GaAlN2 [Pmn21] was studied in GGA-PBE, where its calculated bandgap equals 2.93 eV. Within GW (G0W0 from PBE), fluoroperovskite cesium calcium fluoride is found to have a calculated bandgap of 10.40 eV. Within PBE0, Ge5Sn3 [P3m1, trigonal] (remark: doubtful: the step to a band edge, which was taken from another method's bands, may not hold here) is found to have a calculated bandgap of 0.28 eV. Within PBE0, Pb3Zr2TiO9 [Amm2, orthorhombic] is found to have a calculated bandgap of 4.65 eV. Within mBJ, Cd2STe [P3m1, trigonal] is found to have a calculated bandgap of 1.29 eV. Within r²SCAN, C15 ScIr2 (+1.6% isotropic strain within the (110) plane) is found to have a calculated bandgap of 0.00 eV. When unstrained ScIr2 (C15, Fd-3m) is measured, the band gap is 0 eV (a metal, no gap). Within DFT-LDA, Si2GeC [P-4m2] (-1.6% uniaxial strain along [110]) is found to have a calculated bandgap of 0.00 eV. InAuP2 [P-4m2, tetragonal] was studied in PW91, where its calculated bandgap equals 0.00 eV. β-quartz silica was studied in PBE0@PBE, where its calculated bandgap equals 8.14 eV. In the lab, SiO2 (phase not stated) shows a band gap of 9.0 eV (indirect). WMnO4 [Cmmm, orthorhombic] (lattice parameters set to CrMnO4 values) was studied in GGA-PBEsol, where its calculated bandgap equals 0.00 eV. rhombohedral LaAlO3 [R-3c] (at 9 GPa) was studied in GW (G0W0 from PBE), where its calculated bandgap equals 5.43 eV. When LaAlO3 (perovskite, R-3c) at ambient pressure is measured, the band gap is 5.6 eV. Si3Sb4 [P6_3/m, hexagonal] was studied in HSE, where its calculated bandgap equals 0.00 eV.